Computed values

Calculations on orthorhombic BaTiO₃(100)/monoclinic Al₂O₃(100) with r²SCAN+rVV10 yield an ideal work of separation of 2.06 J/m^2, a shortest distance across the interface of 1.94 Å and an interface dipole of -0.67 eV.